Relaxed structures from a DFT study of these cases:
- C on N's site with added H near the interface of Al2O3 on GaN(0001)
- C on N's site near the interface of Al2O3 on GaN(0001)

They can include metastable forms and reference structures, such as a clean host or a free molecule. Learned potentials proposed many of the starting structures, and made any amorphous part.

A periodic cell (Al52CGa75H5N74O79), relaxed in r2SCAN:
286
Lattice="11.4785 0 0 -0.4415 11.47 0 -0.3313 -0.3754 23.6772" pbc="T T T"
N 7.839 5.495 0.019
N 0.785 10.084 0.027
N 8.721 2.449 0.09
N 2.518 3.997 0.073
N 10.933 4.781 0.107
N 6.952 8.552 0.144
N 6.528 0.167 0.227
N 0.335 1.676 0.174
N 4.737 6.258 0.156
N 1.672 7.055 0.233
N 3.895 9.363 0.181
N 10.032 7.837 0.27
N 9.147 10.887 0.28
Ga 5.15 1.479 0.671
Ga 2.152 2.189 0.703
Ga 10.461 2.989 0.727
Ga 7.343 3.735 0.661
Ga 4.301 4.466 0.75
Ga 2.534 10.62 0.744
Ga 8.288 0.727 0.843
Ga 1.212 5.235 0.779
Ga 9.551 6.014 0.766
Ga 6.538 6.75 0.764
Ga 3.469 7.568 0.806
Ga 0.332 8.351 0.821
Ga 5.657 9.823 0.824
Ga 10.96 11.329 0.796
Ga 8.674 9.081 0.88
N 5.176 1.437 2.662
N 2.108 2.197 2.676
N 10.482 2.937 2.678
N 7.387 3.727 2.664
N 4.294 4.488 2.716
N 1.196 5.234 2.715
N 9.573 6.031 2.71
N 6.512 6.791 2.722
N 3.428 7.557 2.729
N 0.339 8.325 2.745
N 2.529 10.615 2.709
N 10.949 11.369 2.738
N 8.276 0.686 2.771
N 8.712 9.092 2.802
N 5.637 9.853 2.759
Ga 10.881 4.73 3.25
Ga 3.425 0.925 3.345
Ga 0.35 1.691 3.348
Ga 5.632 3.209 3.321
Ga 7.815 5.503 3.346
Ga 6.499 0.179 3.365
Ga 8.714 2.476 3.357
Ga 2.531 3.978 3.359
Ga 4.744 6.279 3.358
Ga 1.658 7.022 3.407
Ga 10.053 7.806 3.384
Ga 6.946 8.569 3.402
Ga 3.857 9.343 3.367
Ga 0.785 10.093 3.408
Ga 9.173 10.883 3.392
N 10.726 4.735 5.218
N 6.528 0.185 5.316
N 3.43 0.916 5.307
N 0.359 1.703 5.314
N 8.757 2.473 5.318
N 5.673 3.197 5.286
N 2.604 3.926 5.334
H 0.059 5.353 5.297
N 7.798 5.519 5.301
N 4.77 6.286 5.316
N 10.027 7.82 5.338
N 6.96 8.595 5.347
N 3.885 9.371 5.321
N 9.184 10.892 5.343
C 1.648 7.022 5.353
N 0.768 10.11 5.353
Ga 7.422 3.731 5.948
Ga 4.396 4.481 5.924
Ga 11.392 -0.084 5.992
Ga 8.292 0.687 5.959
Ga 5.189 1.431 5.951
Ga 2.12 2.17 5.992
Ga 10.52 2.943 5.981
Ga 9.507 6.076 5.969
Ga 6.512 6.809 5.953
Ga 3.43 7.59 5.953
Ga 0.342 8.297 6.007
Ga 8.735 9.108 5.973
Ga 5.638 9.878 5.961
Ga 2.537 10.608 5.975
Ga 1.682 5.336 6.201
N 8.305 0.676 7.914
N 5.184 1.448 7.9
N 10.538 2.961 7.933
N 7.43 3.74 7.899
N 4.33 4.507 7.877
N 9.617 6.023 7.912
N 6.553 6.815 7.901
N 3.451 7.58 7.931
N 8.768 9.096 7.928
N 5.642 9.887 7.911
N 2.538 10.621 7.93
N -0.069 -0.087 7.953
N 2.112 2.189 7.953
N 0.34 8.321 7.981
N 1.272 5.238 8.059
Ga 8.752 2.455 8.541
Ga 5.655 3.228 8.511
Ga 4.782 6.303 8.504
Ga 6.984 8.62 8.521
Ga 6.525 0.204 8.559
Ga 3.436 0.914 8.595
Ga 0.361 1.669 8.641
Ga 2.62 3.933 8.614
Ga 10.916 4.753 8.579
Ga 7.85 5.527 8.565
Ga 1.693 7.092 8.615
Ga 10.067 7.795 8.599
Ga 3.878 9.367 8.553
Ga 0.793 10.089 8.625
Ga 9.202 10.882 8.581
N 5.648 3.253 10.434
N 4.794 6.317 10.427
N 6.503 0.25 10.507
N 8.756 2.455 10.478
N 7.827 5.532 10.525
N 6.998 8.666 10.454
N 3.865 9.379 10.495
N 9.227 10.888 10.529
N 3.412 0.922 10.55
N 0.359 1.64 10.637
N 2.626 3.965 10.554
N 10.889 4.747 10.553
N 1.709 7.035 10.591
N 10.074 7.753 10.553
N 0.811 10.025 10.593
Ga 1.239 5.216 11.012
Ga 10.487 2.933 11.148
Ga 7.407 3.718 11.056
Ga 4.403 4.556 11.092
Ga 6.525 6.87 11.078
Ga 3.506 7.59 11.1
Ga 8.78 9.112 11.1
Ga 5.646 9.925 11.068
Ga 8.294 0.672 11.179
Ga 5.163 1.519 11.172
Ga 2.138 2.202 11.236
Ga 2.548 10.611 11.221
Ga 9.546 6.02 11.283
Ga 0.344 8.244 11.267
Ga -0.504 11.274 11.307
H 8.333 0.628 12.713
O 1.099 5.03 12.842
O 6.596 7.384 12.842
O 4.809 1.938 12.941
O 7.324 3.371 12.879
O 4.788 4.783 12.931
O 3.892 7.508 12.901
O 9.08 8.97 12.93
O 5.353 9.995 12.884
O 1.831 2.452 13.07
O 10.394 3.006 13.084
O 9.04 6.131 13.139
O -0.245 10.718 13.103
O 2.566 10.843 13.106
O 0.227 7.862 13.176
Al 5.606 3.309 13.749
Al 8.152 7.676 13.671
Al 0.501 3.597 13.801
Al 5.308 8.379 13.814
Al 8.729 2.9 13.889
Al 4.031 6.067 13.929
Al 0.836 6.382 13.943
Al 4.18 10.885 13.937
Al 10.574 9.212 14.077
Al 1.135 11.156 14.315
Al 2.824 2.414 14.56
O 8.645 1.33 14.756
O -0.293 5.234 14.828
O 2.426 6.2 14.765
Al 9.337 5.733 14.919
O 6.968 8.62 14.861
O 5.52 0.474 15.015
O 4.111 3.603 15
O 4.256 9.417 14.976
O 5.086 6.855 15.071
O 9.645 7.623 15.107
O 0.405 0.798 15.174
O 3.022 0.758 15.241
O 6.644 2.979 15.232
O 8.976 4.012 15.19
O 0.711 9.642 15.24
O 9.439 10.245 15.226
Al 10.135 0.501 15.373
O 1.341 3.163 15.38
Al 7.013 1.174 15.595
O 7.528 5.939 15.657
Al 7.956 9.641 15.952
Al 6.502 7.317 16.134
Al 7.457 4.221 16.294
Al 4.486 0.842 16.504
Al 2.415 6.493 16.514
Al 0.609 1.971 16.643
Al -0.164 5.055 16.631
O 7.243 11.095 16.562
Al 4.342 3.966 16.73
Al 4.066 9.158 16.664
O 2.578 8.219 16.847
O 10.314 1.427 16.854
O 0.742 6.484 16.909
Al 0.975 9.116 16.895
O 9.727 5.823 16.962
Al 9.619 7.608 17.024
O 7.968 8.27 17.089
O 6.134 1.442 17.21
O 3.802 2.372 17.279
O 5.917 4.527 17.372
O 3.226 5.216 17.416
O 5.324 8.056 17.353
O 10.767 8.901 17.437
O -0.039 3.545 17.515
O 3.967 10.753 17.459
O 8.495 3.819 17.777
Al 9.554 2.461 18.032
Al 7.134 0.372 18.083
O 1.497 1.395 18.122
O 1.551 9.862 18.478
Al 9.051 5.361 18.697
O 8.479 1.194 18.764
Al 3.283 2.321 18.967
O 9.69 7.223 19.003
Al 5.062 7.679 19.067
Al 10.259 9.303 19.119
Al 1.521 -0.018 19.212
Al 5.879 4.64 19.203
O 2.118 3.679 19.341
O 8.667 10.123 19.342
O 5.894 10.797 19.253
O -0.641 11.019 19.311
Al 0.297 3.466 19.39
Al 2.917 5.318 19.373
O 4.635 6.014 19.424
O 3.737 8.814 19.422
Al 4.079 10.655 19.36
O 10.553 2.193 19.51
O 10.694 4.957 19.456
O 1.667 6.643 19.459
O 3.384 0.605 19.597
Al 1.935 8.447 19.65
Al 9.849 0.498 19.676
O 4.788 3.274 19.663
O 7.523 5.213 19.7
Al -0.201 6.666 19.813
O 6.49 8.095 19.935
Al 7.101 9.688 19.863
O 0.107 8.502 20.076
O 1.569 -0.277 21.138
O 6.71 2.078 21.328
O 0.525 3.62 21.31
O 3.031 5.13 21.298
O 3.968 10.623 21.323
O 9.306 0.626 21.406
O 3.39 2.283 21.547
Al 5.221 2.936 21.548
O 5.791 4.766 21.515
O 2.03 8.653 21.468
O 8.944 3.853 21.567
Al 7.587 5.131 21.641
O 10.774 6.32 21.552
O 7.231 9.758 21.633
Al 3.154 0.456 21.68
O 8.009 6.92 21.717
O 4.818 7.64 21.737
O 10.013 9.268 21.724
Al 0.466 9.592 21.762
Al 8.326 2.127 21.881
Al 2.223 3.639 21.866
Al 10.591 4.518 21.9
Al 6.62 8.068 21.885
Al 4.465 5.893 21.973
Al 3.655 9.004 22.008
Al 9.617 7.53 22.126
Al 8.752 10.478 22.141
H 0.001 1.267 22.83
H 6.23 -0.237 22.883
H 1.337 6.707 22.89
N 5.247 2.861 23.645
N 3.083 0.506 23.652

A periodic cell (Al52CGa75H5N74O79), relaxed in r2SCAN:
286
Lattice="11.4785 0 0 -0.4415 11.47 0 -0.3313 -0.3754 23.6772" pbc="T T T"
N 7.839 5.491 0.02
N 0.783 10.092 0.026
N 8.73 2.457 0.103
N 2.514 4.004 0.074
N 10.944 4.778 0.1
N 6.941 8.553 0.136
N 6.53 0.172 0.228
N 0.328 1.686 0.189
N 4.736 6.262 0.157
N 1.671 7.063 0.234
N 3.893 9.369 0.18
N 10.024 7.829 0.282
N 9.147 10.895 0.274
Ga 5.149 1.483 0.67
Ga 2.148 2.197 0.703
Ga 7.339 3.732 0.665
Ga 4.298 4.469 0.749
Ga 2.534 10.626 0.743
Ga 8.29 0.734 0.846
Ga 10.466 3.007 0.763
Ga 1.21 5.244 0.79
Ga 9.559 5.984 0.767
Ga 6.54 6.748 0.762
Ga 3.47 7.574 0.806
Ga 0.33 8.36 0.811
Ga 5.653 9.829 0.823
Ga 10.959 11.337 0.796
Ga 8.659 9.093 0.854
N 5.176 1.439 2.659
N 2.103 2.205 2.673
N 10.492 2.967 2.715
N 7.379 3.716 2.664
N 4.293 4.491 2.712
N 1.211 5.263 2.72
N 9.587 5.981 2.71
N 6.52 6.785 2.723
N 3.429 7.568 2.729
N 0.312 8.34 2.741
N 2.527 10.619 2.712
N 10.948 11.374 2.741
N 8.281 0.69 2.773
N 8.688 9.107 2.774
N 5.636 9.857 2.759
Ga 3.423 0.939 3.335
Ga 5.623 3.214 3.329
Ga 7.818 5.483 3.344
Ga 9.998 7.785 3.254
Ga 6.5 0.184 3.364
Ga 0.347 1.699 3.358
Ga 8.718 2.483 3.365
Ga 2.529 3.988 3.365
Ga 10.938 4.747 3.38
Ga 4.744 6.279 3.351
Ga 1.651 7.056 3.406
Ga 6.937 8.567 3.397
Ga 3.858 9.35 3.374
Ga 0.782 10.101 3.4
Ga 9.174 10.884 3.387
N 9.867 7.694 5.218
N 6.527 0.182 5.317
N 3.439 0.963 5.297
N 0.346 1.698 5.32
N 8.734 2.456 5.325
N 5.629 3.22 5.29
N 2.528 3.976 5.326
N 10.922 4.722 5.339
N 7.808 5.473 5.299
N 4.783 6.283 5.306
H 10.881 7.608 5.314
N 6.979 8.582 5.344
N 3.892 9.371 5.33
N 9.2 10.873 5.342
C 1.648 7.051 5.351
N 0.814 10.186 5.358
Ga 5.197 1.453 5.949
Ga 4.3 4.502 5.923
Ga 6.534 6.785 5.947
Ga 11.392 -0.059 6.012
Ga 8.293 0.674 5.961
Ga 2.103 2.21 5.978
Ga 10.503 2.951 5.98
Ga 7.384 3.708 5.951
Ga 1.213 5.281 6.008
Ga 9.547 5.916 5.97
Ga 3.452 7.548 5.951
Ga 8.742 9.105 5.976
Ga 5.649 9.869 5.96
Ga 2.61 10.683 5.977
Ga 0.777 8.497 6.195
N 8.305 0.663 7.916
N 5.186 1.45 7.899
N 2.104 2.197 7.943
N 10.52 2.95 7.946
N 7.421 3.735 7.904
N 4.318 4.512 7.874
N 9.616 6.019 7.911
N 6.557 6.81 7.894
N 3.453 7.577 7.929
N 8.786 9.087 7.917
N 5.649 9.881 7.91
N 2.549 10.633 7.933
N -0.064 -0.086 7.967
N 1.217 5.247 8.003
N 0.382 8.354 8.037
Ga 8.742 2.447 8.546
Ga 5.639 3.236 8.507
Ga 4.785 6.298 8.497
Ga 6.991 8.611 8.515
Ga 6.523 0.202 8.558
Ga 3.436 0.939 8.595
Ga 0.355 1.682 8.643
Ga 2.579 3.975 8.555
Ga 10.91 4.743 8.594
Ga 7.849 5.523 8.565
Ga 1.712 7.034 8.613
Ga 10.078 7.785 8.585
Ga 3.882 9.363 8.553
Ga 9.205 10.88 8.588
Ga 0.81 10.135 8.684
N 5.641 3.256 10.433
N 4.796 6.319 10.421
N 7.005 8.664 10.447
N 6.499 0.249 10.505
N 8.746 2.45 10.484
N 2.612 3.973 10.52
N 7.826 5.532 10.524
N 10.083 7.752 10.54
N 3.865 9.381 10.495
N 9.229 10.886 10.532
N 3.409 0.929 10.55
N 0.354 1.642 10.641
N 10.879 4.744 10.568
N 1.712 7.028 10.59
N 0.817 10.037 10.624
Ga 1.232 5.211 11.013
Ga 7.4 3.719 11.055
Ga 4.387 4.557 11.077
Ga 6.524 6.868 11.076
Ga 3.507 7.589 11.097
Ga 8.787 9.109 11.096
Ga 5.649 9.922 11.064
Ga 8.289 0.668 11.183
Ga 5.161 1.523 11.172
Ga 2.135 2.216 11.222
Ga 10.478 2.93 11.152
Ga 2.56 10.62 11.233
Ga 9.544 6.021 11.283
Ga 0.351 8.24 11.265
Ga -0.507 11.284 11.323
H 8.325 0.61 12.716
O 1.1 5.03 12.844
O 6.597 7.388 12.838
O 4.81 1.936 12.943
O 7.321 3.375 12.879
O 4.777 4.781 12.921
O 3.893 7.511 12.897
O 9.085 8.969 12.925
O 5.356 9.995 12.881
O 1.835 2.457 13.061
O 10.392 3.003 13.089
O 9.039 6.135 13.139
O -0.247 10.725 13.114
O 2.571 10.847 13.114
O 0.228 7.864 13.173
Al 5.603 3.312 13.746
Al 8.153 7.679 13.67
Al 0.502 3.597 13.798
Al 5.308 8.378 13.811
Al 8.725 2.905 13.891
Al 4.03 6.067 13.924
Al 0.837 6.383 13.942
Al 4.188 10.886 13.937
Al 10.575 9.214 14.079
Al 1.137 11.159 14.323
Al 2.826 2.418 14.553
O 8.642 1.333 14.755
O -0.294 5.239 14.828
O 2.427 6.205 14.762
Al 9.337 5.737 14.919
O 6.969 8.622 14.858
O 5.519 0.477 15.018
O 4.112 3.607 14.998
O 4.262 9.418 14.975
O 5.088 6.855 15.066
O 9.645 7.628 15.106
O 0.406 0.8 15.179
O 3.019 0.766 15.245
O 6.643 2.983 15.23
O 8.974 4.017 15.191
O 0.711 9.642 15.241
O 9.438 10.249 15.225
Al 10.135 0.507 15.372
O 1.343 3.165 15.374
Al 7.012 1.179 15.595
O 7.529 5.944 15.657
Al 7.955 9.645 15.951
Al 6.501 7.32 16.132
Al 7.455 4.225 16.294
Al 4.483 0.848 16.505
Al 2.417 6.5 16.509
Al 0.61 1.979 16.642
Al -0.161 5.065 16.631
O 7.241 11.097 16.562
Al 4.339 3.971 16.729
Al 4.068 9.163 16.664
O 10.311 1.44 16.849
O 2.581 8.225 16.846
O 0.742 6.5 16.9
Al 0.973 9.111 16.895
O 9.728 5.828 16.963
Al 9.617 7.613 17.023
O 7.966 8.274 17.089
O 6.134 1.448 17.21
O 3.802 2.379 17.282
O 5.915 4.532 17.372
O 3.223 5.222 17.414
O 5.323 8.059 17.351
O 10.764 8.906 17.437
O -0.03 3.556 17.513
O 3.967 10.758 17.459
O 8.493 3.825 17.776
Al 9.548 2.465 18.031
Al 7.132 0.375 18.082
O 1.493 1.399 18.122
O 1.549 9.864 18.477
Al 9.051 5.365 18.698
O 8.478 1.196 18.763
Al 3.29 2.327 18.972
O 9.689 7.227 19.004
Al 5.059 7.681 19.065
Al 10.258 9.307 19.118
Al 1.52 -0.014 19.21
Al 5.88 4.643 19.203
O 2.122 3.684 19.339
O 8.667 10.127 19.347
O 5.893 10.8 19.253
O -0.642 11.024 19.311
Al 0.3 3.469 19.386
Al 2.914 5.325 19.372
O 4.634 6.016 19.421
O 3.735 8.818 19.421
Al 4.078 10.659 19.359
O 10.551 2.2 19.506
O 10.695 4.961 19.457
O 1.663 6.648 19.457
O 3.383 0.609 19.596
Al 1.933 8.451 19.65
Al 9.849 0.505 19.676
O 4.796 3.273 19.667
O 7.523 5.216 19.701
Al -0.204 6.671 19.816
O 6.488 8.098 19.933
Al 7.1 9.691 19.862
O 0.104 8.508 20.077
O 1.568 -0.274 21.136
O 6.717 2.084 21.339
O 0.528 3.62 21.304
O 3.029 5.136 21.297
O 3.966 10.627 21.322
O 9.31 0.632 21.407
O 3.39 2.287 21.545
O 5.79 4.771 21.517
O 2.028 8.656 21.468
Al 5.225 2.939 21.551
O 8.947 3.856 21.568
Al 7.587 5.131 21.642
O 10.773 6.322 21.555
O 7.229 9.76 21.632
Al 3.152 0.46 21.679
O 8.006 6.921 21.719
O 4.813 7.643 21.733
O 10.011 9.264 21.731
Al 0.463 9.596 21.76
Al 8.333 2.134 21.892
Al 2.222 3.643 21.867
Al 10.595 4.517 21.897
Al 6.615 8.069 21.879
Al 4.463 5.896 21.974
Al 3.653 9.008 22.007
Al 9.614 7.526 22.133
Al 8.752 10.482 22.134
H -0.022 1.288 22.845
H 6.234 -0.232 22.884
H 1.337 6.713 22.891
N 5.244 2.864 23.643
N 3.08 0.512 23.652

A periodic cell (Al52CGa75H5N74O79), relaxed in r2SCAN:
286
Lattice="11.4785 0 0 -0.4415 11.47 0 -0.3313 -0.3754 23.6772" pbc="T T T"
N 7.868 5.499 0.03
N 0.784 10.101 0.024
N 8.74 2.462 0.102
N 2.536 3.998 0.061
N 10.954 4.795 0.108
N 4.759 6.255 0.149
N 6.953 8.559 0.139
N 6.536 0.172 0.224
N 0.333 1.702 0.173
N 3.899 9.364 0.178
N 1.679 7.068 0.27
N 10.034 7.844 0.279
N 9.146 10.897 0.272
Ga 5.159 1.483 0.668
Ga 2.159 2.187 0.685
Ga 7.357 3.741 0.668
Ga 4.319 4.463 0.741
Ga 2.539 10.624 0.736
Ga 8.293 0.74 0.845
Ga 10.471 3.021 0.763
Ga 1.231 5.226 0.771
Ga 9.581 6.012 0.795
Ga 6.565 6.752 0.757
Ga 3.499 7.566 0.79
Ga 0.33 8.371 0.795
Ga 5.66 9.831 0.823
Ga 10.953 11.359 0.781
Ga 8.669 9.097 0.874
N 11.353 -0.027 2.72
N 5.182 1.441 2.657
N 2.112 2.159 2.656
N 10.493 3.004 2.713
N 7.399 3.736 2.668
N 4.318 4.481 2.708
N 1.255 5.175 2.698
N 9.63 6.033 2.746
N 6.574 6.792 2.716
N 3.516 7.537 2.714
N 0.153 8.535 2.716
N 2.525 10.606 2.702
N 8.271 0.709 2.77
N 8.666 9.129 2.793
N 5.619 9.861 2.757
Ga 3.442 0.915 3.345
Ga 5.652 3.206 3.337
H 0.76 8.007 3.338
Ga 6.5 0.186 3.37
Ga 0.334 1.737 3.362
Ga 8.725 2.494 3.372
Ga 2.581 3.884 3.365
Ga 10.952 4.766 3.404
Ga 7.864 5.494 3.364
Ga 4.853 6.247 3.365
Ga 9.941 7.83 3.411
Ga 6.924 8.587 3.411
Ga 3.852 9.345 3.389
Ga 0.761 10.252 3.419
Ga 9.156 10.908 3.4
Ga 2.041 6.676 3.527
N 6.518 0.187 5.316
N 3.425 0.924 5.3
N 0.341 1.703 5.317
N 8.735 2.47 5.325
N 5.646 3.221 5.293
N 2.548 3.948 5.317
N 10.931 4.733 5.346
N 7.862 5.515 5.311
N 4.794 6.284 5.311
C 1.672 7.033 5.342
N 10.027 7.824 5.341
N 6.957 8.594 5.349
N 3.881 9.368 5.328
N 0.765 10.142 5.343
N 9.175 10.891 5.345
Ga 4.314 4.5 5.928
Ga 11.376 -0.069 6.005
Ga 8.28 0.688 5.967
Ga 5.183 1.447 5.952
Ga 2.104 2.184 5.982
Ga 10.499 2.963 5.988
Ga 7.407 3.74 5.956
Ga 1.22 5.255 6.012
Ga 9.622 6.028 5.972
Ga 6.547 6.795 5.96
Ga 3.436 7.571 5.976
Ga 0.349 8.317 5.965
Ga 8.731 9.106 5.987
Ga 5.632 9.878 5.968
Ga 2.54 10.618 5.979
N 8.289 0.672 7.919
N 5.172 1.451 7.898
N 2.096 2.192 7.941
N 10.514 2.95 7.948
N 7.414 3.741 7.905
N 4.313 4.511 7.872
N 9.611 6.022 7.921
N 6.548 6.814 7.902
N 3.446 7.578 7.931
N 0.339 8.321 7.94
N 8.76 9.096 7.932
N 5.633 9.886 7.914
N 2.531 10.625 7.927
N -0.08 -0.09 7.956
N 1.214 5.24 7.991
Ga 8.734 2.452 8.548
Ga 5.633 3.235 8.507
Ga 4.775 6.298 8.498
Ga 6.976 8.618 8.523
Ga 6.51 0.206 8.562
Ga 3.421 0.926 8.588
Ga 0.347 1.671 8.637
Ga 2.573 3.971 8.552
Ga 10.903 4.745 8.59
Ga 7.848 5.529 8.562
Ga 1.677 7.056 8.559
Ga 10.068 7.793 8.585
Ga 3.865 9.365 8.552
Ga 0.786 10.082 8.614
Ga 9.19 10.884 8.586
N 5.632 3.254 10.434
N 4.784 6.318 10.42
N 6.486 0.252 10.509
N 3.399 0.926 10.544
N 8.738 2.453 10.486
N 2.604 3.972 10.514
N 7.815 5.534 10.524
N 10.068 7.755 10.542
N 6.988 8.666 10.454
N 3.854 9.38 10.492
N 9.215 10.89 10.532
N 0.345 1.638 10.633
N 10.872 4.744 10.565
N 1.696 7.031 10.557
N 0.8 10.023 10.581
Ga 1.226 5.218 10.998
Ga 10.473 2.929 11.146
Ga 7.392 3.721 11.053
Ga 4.378 4.557 11.074
Ga 6.512 6.869 11.074
Ga 3.488 7.587 11.084
Ga 8.773 9.111 11.093
Ga 5.633 9.924 11.064
Ga 8.278 0.67 11.184
Ga 5.145 1.523 11.172
Ga 2.124 2.213 11.209
Ga 0.34 8.238 11.248
Ga 2.537 10.614 11.212
Ga 9.536 6.022 11.276
Ga -0.511 11.274 11.3
H 8.308 0.615 12.718
O 1.104 5.033 12.834
O 6.583 7.385 12.839
O 4.79 1.943 12.948
O 7.317 3.374 12.879
O 4.773 4.782 12.918
O 3.88 7.51 12.889
O 9.074 8.97 12.925
O 5.343 9.998 12.881
O 1.833 2.456 13.049
O 10.394 3.005 13.086
O 9.032 6.136 13.136
O -0.249 10.717 13.097
O 2.559 10.845 13.098
O 0.224 7.862 13.163
Al 5.603 3.316 13.744
Al 8.141 7.678 13.662
Al 0.509 3.596 13.788
Al 5.295 8.382 13.804
Al 8.728 2.906 13.885
Al 4.025 6.069 13.917
Al 0.838 6.385 13.931
Al 4.173 10.894 13.934
Al 10.571 9.209 14.066
Al 1.133 11.151 14.305
Al 2.841 2.411 14.528
O 8.649 1.337 14.754
O -0.292 5.243 14.824
O 2.424 6.203 14.761
Al 9.338 5.739 14.91
O 6.964 8.623 14.856
O 5.528 0.473 15.012
O 4.114 3.609 14.996
O 4.248 9.421 14.97
O 5.079 6.858 15.064
O 9.647 7.627 15.104
O 0.413 0.795 15.171
O 3.034 0.76 15.229
O 6.644 2.983 15.23
O 8.976 4.02 15.186
O 0.714 9.638 15.233
O 9.441 10.249 15.22
Al 10.141 0.506 15.366
O 1.353 3.159 15.363
Al 7.017 1.179 15.589
O 7.528 5.945 15.655
Al 7.957 9.645 15.943
Al 6.499 7.321 16.125
Al 7.459 4.226 16.289
Al 4.491 0.847 16.497
Al 2.418 6.496 16.508
Al 0.622 1.978 16.631
Al -0.16 5.064 16.625
O 7.248 11.098 16.558
Al 4.343 3.97 16.724
Al 4.067 9.162 16.658
O 10.323 1.44 16.843
O 2.582 8.221 16.848
O 0.746 6.491 16.911
Al 0.977 9.113 16.888
O 9.731 5.829 16.965
Al 9.62 7.614 17.015
O 7.969 8.277 17.086
O 6.139 1.445 17.207
O 3.81 2.377 17.28
O 5.325 8.059 17.348
O 5.92 4.532 17.369
O 3.229 5.222 17.417
O 10.769 8.904 17.434
O -0.021 3.557 17.51
O 3.971 10.757 17.456
O 8.499 3.824 17.774
Al 9.558 2.464 18.025
Al 7.14 0.375 18.076
O 1.502 1.401 18.116
O 1.555 9.865 18.474
Al 9.059 5.365 18.694
O 8.487 1.195 18.758
Al 3.299 2.325 18.967
O 9.695 7.23 19.007
Al 5.066 7.68 19.061
Al 10.262 9.305 19.113
Al 1.525 -0.014 19.203
Al 5.891 4.641 19.196
O 5.899 10.8 19.247
O 2.131 3.68 19.35
O 8.674 10.127 19.348
O -0.636 11.023 19.307
Al 0.306 3.47 19.383
Al 2.923 5.326 19.368
O 4.645 6.014 19.427
O 3.741 8.816 19.424
Al 4.085 10.657 19.352
O 10.558 2.2 19.503
O 10.701 4.962 19.462
O 1.671 6.648 19.462
O 3.391 0.608 19.595
Al 1.938 8.452 19.646
Al 9.856 0.505 19.673
O 4.807 3.273 19.667
O 7.533 5.215 19.702
Al -0.197 6.673 19.814
O 6.493 8.097 19.933
Al 7.106 9.691 19.857
O 0.111 8.511 20.076
O 1.575 -0.271 21.132
O 6.731 2.079 21.335
O 0.534 3.622 21.308
O 3.04 5.138 21.296
O 3.976 10.624 21.319
O 9.32 0.633 21.407
O 3.407 2.284 21.543
Al 5.241 2.936 21.547
O 5.808 4.767 21.523
O 2.032 8.657 21.469
O 8.959 3.859 21.572
Al 7.602 5.133 21.642
O 10.785 6.329 21.559
O 7.232 9.763 21.628
Al 3.164 0.458 21.669
O 8.013 6.924 21.719
O 4.823 7.643 21.736
O 10.016 9.269 21.73
Al 0.467 9.602 21.751
Al 8.346 2.135 21.89
Al 2.237 3.64 21.851
Al 10.604 4.524 21.899
Al 6.623 8.074 21.879
Al 4.48 5.893 21.963
Al 3.66 9.006 22
Al 9.619 7.532 22.129
Al 8.754 10.483 22.132
H -0.023 1.315 22.829
H 6.24 -0.234 22.88
H 1.334 6.728 22.926
N 3.092 0.506 23.643
N 5.265 2.862 23.642
